With r2SCAN+rVV10, we obtain for the etch step (*Si)Si(OH)3 → *Si(OH) + Si(OH)2(g) (Si(OH)2 leaving) on Si(111):H (1 H per top Si) (A_cell = 1.15 nm²) (remark: its k-points omit Γ, so the gap may be too wide) a highest occupied level of the slab relative to the vacuum level before reaction of -5.01 eV, a LUMO level of the slab before the etch step (E_vac = 0) of -3.58 eV, a slab HOMO energy vs. vacuum after reaction, with any gas-phase product removed of -4.98 eV and a bottom of the slab's unoccupied states relative to vacuum at the end of the step, with any evolved gas removed of -3.56 eV. Calculations on the etch step (*Ge)2(*GeH)GeF + HF(g) + H2O(g) → (*Ge)(*GeH)GeF2 + *GeH + H2O(g) (HF breaking the Ge-Ge back bond, with H2O as the proton's relay) on (100) germanium with a 2×1 dimer reconstruction and every dimer atom singly H-terminated (A_cell = 1.28 nm²) with r2SCAN+rVV10 (remark: its k-points omit Γ, so the gap may be too wide) yield a highest occupied level of the slab relative to the vacuum level before reaction of -5.22 eV, a LUMO level of the slab before the etch step (E_vac = 0) of -3.83 eV and a slab HOMO energy vs. vacuum after reaction, with any gas-phase product removed of -5.47 eV. With r2SCAN+rVV10, we obtain for the etch step (*O)SiF3 + FNO(g) → *ONO + SiF4(g) (FNO breaking the last Si-O back bond; once the site has reacted with 1 HF) on F-covered SiO₂(0001) (α-quartz, 9.7 F/nm²) (A_cell = 1.44 nm²) (remark: one edge is a state of the slab's back) a highest occupied level of the slab relative to the vacuum level before reaction of -9.24 eV, a LUMO level of the slab before the etch step (E_vac = 0) of -2.67 eV, a slab HOMO energy vs. vacuum after reaction, with any gas-phase product removed of -8.75 eV and a bottom of the slab's unoccupied states relative to vacuum at the end of the step, with any evolved gas removed of -5.22 eV. With r2SCAN+rVV10, we obtain for the etch step (*N)2(*NH)SiH + H2O(g) → (*N)2(*NH)Si(OH) + H2(g) (H2O replacing H) on β-Si₃N₄(0001) with NH₂ and NH coverages of 6.0 and 6.0 nm⁻² (A_cell = 1.50 nm²) a highest occupied level of the slab relative to the vacuum level before reaction of -4.33 eV, a LUMO level of the slab before the etch step (E_vac = 0) of -0.53 eV and an outward dipole moment of the cell at the TS relative to the unreacted surface of -0.03 e Å. With HSE06//r2SCAN+rVV10, we obtain for hydroxyl-terminated m-HfO₂ (-111), 2.3 terminal plus 2.3 bridging OH per nm², at a HF coverage of 1.5 per nm² (1.31 nm² slab cell) a highest occupied energy level of the slab with respect to vacuum of -7.42 eV and a lowest empty electronic level of the slab, measured from vacuum of -1.48 eV. Calculations on a full inhibitor layer of tris(dimethylamino)(methyl)silane (bound by SiMe(NMe2)3 + H* → SiC5H15N2* + C2H7N) on a-Al₂O₃ (7.2 OH/nm²) (1.11 nm² periodic slab, molecular surface concentration 1.8 nm⁻²) with r2SCAN+rVV10 (remark: one patch of a glass that a learned potential made; the full layer is bonded otherwise than a lone molecule; the slab has a lower form) yield a vacuum-aligned highest occupied level of the slab of -4.72 eV and an energy of the slab's lowest empty electronic level with the vacuum level at zero of -1.75 eV. Calculations on the etch step (*GeCl)(*Si)2SiCl + HCl(g) → (*Si)2SiCl2 + *GeHCl (HCl breaking the Si-Ge dimer bond) on Si0.5Ge0.5(100)-(2×1), with one Cl on each dimer atom (at the Si that starts bonded to Cl at 2.05, Si at 2.34, Si at 2.36 and Ge at 2.47 Å, whose 2.47 Å bond breaks, 1.22 nm² cell) with r2SCAN+rVV10 (remark: its k-points omit Γ, so the gap may be too wide; one random arrangement of the alloy) yield a highest occupied level of the slab relative to the vacuum level before reaction of -6.30 eV and a LUMO level of the slab before the etch step (E_vac = 0) of -4.82 eV.